Calculated properties

| Compound | Space group | Method | Result |
|---|---|---|---|
| YMoO₄ | P1̄ | r2SCAN meta-GGA | magnetic moment 0.00 μB per atom |
| Gd₂InGe₂ | P4/mbm | r2SCAN meta-GGA | density 8.18 g cm⁻³; atomisation energy per atom 4.42 eV atom⁻¹; total density of states (TDOS) at EF 0.50 per eV per atom |